Ca3AgSn2 in P4/mmm | SevenNet-l3i5 (machine-learned potential) | K_0: 37 GPa